{"compound": "adsorbate-free Mo (110) facet", "system": "C atom (in C4F4; bonded to C and F, and to 3 Mo of the surface) of reacted hexafluorobutadiene (split into C4F4 (on Mo) and 2 × F (on Mo)), coverage 0.89 per nm²", "method": "r2SCAN ΔSCF on r2SCAN+rVV10 geometries", "remark": "its lab check passed, but had no case like this; other products may be lower", "EB(C 1s) (EF = 0, calibrated to one experimental line) [eV]": 285.28}